DFT results

DFT (PBE) predicts that AgCuO<sub>4</sub> (Amm2) (at 2.5 GPa) has a N(E) within ~0.2 eV of E<sub>F</sub> of 0.705 states/eV per atom.